Calculated properties

a-InGaZnO<sub>4</sub> (low density, 5.53 g/cc), O atom (bonded to 1 In, 1 Ga and 1 Zn; to 1 In, 2 Ga and 1 Zn without the defect; 3.57 Å from the defect) at an O vacancy (charge +2; the missing O was bonded to 2 In and 1 Ga; nearest metals In at 2.1 Å, In at 2.5 Å, Ga at 2.6 Å, Ga at 3.2 Å and Zn at 3.6 Å); r2SCAN (remark: such values missed their lab check; a learned potential made the glass; includes a lasting rearrangement of the glass); ¹⁷O quadrupolar coupling constant C_Q: -3.57 MHz; asymmetry parameter η of the electric field gradient tensor: 0.88